DFT results

zinc blende indium phosphide [F-43m] | DFT-PBE | shear modulus (Hill average): 30.98 GPa | Young's modulus (Hill average): 79.15 GPa | elastic constant C11: 86.47 GPa | elastic constant C12: 45.62 GPa | elastic constant C44: 40.96 GPa [experiment: shear modulus 33 GPa, Young's modulus 86 GPa, C11 101.1 GPa (298 K), C12 57.3 GPa (zinc blende, 300 K), C44 45.6 GPa (298 K)]
Al$_9$CdMnMo [P-6m2] | optB88-vdW | density of states within about 0.4 eV of the Fermi level: 0.492 states/eV per atom | spin polarisation near the Fermi level: -14.30 % | largest spin moment on one atom: 1.269 μB